Simulation summary

Q: What does r2SCAN meta-GGA give for an interface-adjacent O vacancy for o-HfO2(100) on a-SiO2 (0.3 Å into the orthorhombic HfO2 from interface 1) (remark: one site in one model; a metastable level in HSE06; includes a wider rearrangement of the stack; the same calculation in HSE06 missed its lab check)?
A: The E(+2/+1) − Ev, orthorhombic HfO2 is 3.72 eV and the E(+1/0) − Ev, orthorhombic HfO2 is 2.17 eV.

Q: What does r2SCAN meta-GGA give for an interface-adjacent O vacancy for o-HfO2(100) on a-Al2O3 (2.1 Å into the orthorhombic HfO2 from interface 2, at a site bonded to 3 Hf) (remark: one site in one model; a metastable level in HSE06; the same calculation in HSE06 missed its lab check)?
A: The E(0/-1) − Ev, orthorhombic HfO2 is 4.52 eV and the E(-1/-2) − Ev, orthorhombic HfO2 is 4.34 eV.